Task: estimate the r2SCAN+rVV10 result for tetragonal K2HgO2(001) with a tetragonal Ni3P(100) overlayer.
Answer: shortest film–substrate distance 1.86 Å and interfacial dipole energy 3.47 eV

Q: What does r2SCAN+rVV10 give for Im-3m V(100) on P63/mmc MgMoN2(0001), fit 3?
A: The shortest film–substrate distance is 2.79 Å and the interfacial dipole energy is 0.475 eV.

Q: What does r2SCAN+rVV10 give for tetragonal BaSe3(100) with a cubic Laves phase MgCu2(111) overlayer?
A: The shortest film–substrate distance is 2.32 Å and the interfacial dipole energy is -1.10 eV.

Q: What does r2SCAN+rVV10 give for orthorhombic Bi2O2S(021) with a face-centered cubic Pd(110) overlayer?
A: The shortest film–substrate distance is 2.09 Å and the interfacial dipole energy is 0.683 eV.

Q: What does r2SCAN+rVV10 give for stannite-type Cu2CdGeTe4(001) with a cubic Ir3Ge7(100) overlayer?
A: The shortest film–substrate distance is 2.36 Å and the interfacial dipole energy is 0.0754 eV.

Q: What does r2SCAN+rVV10 give for rhombohedral BiAlO3(11-20) with a tetragonal TiAl(101) overlayer?
A: The shortest film–substrate distance is 1.81 Å.

Task: estimate the r2SCAN+rVV10 result for orthorhombic BeSiN2(100) with an orthorhombic Ag3Sn(001) overlayer.
Answer: shortest film–substrate distance 2.15 Å and interfacial dipole energy -0.0448 eV

Task: estimate the r2SCAN+rVV10 result for TiO2(112) [I41/amd] with an A15 Nb3Au(100) overlayer.
Answer: shortest film–substrate distance 2.04 Å and interfacial dipole energy -1.42 eV

Task: estimate the r2SCAN+rVV10 result for rhombohedral LaAlO3(0001) with a trigonal HfTe2(0001) overlayer.
Answer: shortest film–substrate distance 3.04 Å and interfacial dipole energy 0.122 eV

Q: What does r2SCAN+rVV10 give for rhombohedral LaSb5O12(10-14) with a monoclinic Cu6Sn5(100) overlayer?
A: The shortest film–substrate distance is 2.00 Å and the interfacial dipole energy is -0.173 eV.

Task: estimate the r2SCAN+rVV10 result for monoclinic La2SiO5(100) with a MAX-phase V2GaC(0001) overlayer.
Answer: shortest film–substrate distance 1.97 Å and interfacial dipole energy 3.81 eV

Task: estimate the r2SCAN+rVV10 result for rhombohedral MgPSe3(0001) with an A15 Nb3Te(111) overlayer.
Answer: shortest film–substrate distance 2.53 Å and interfacial dipole energy -1.17 eV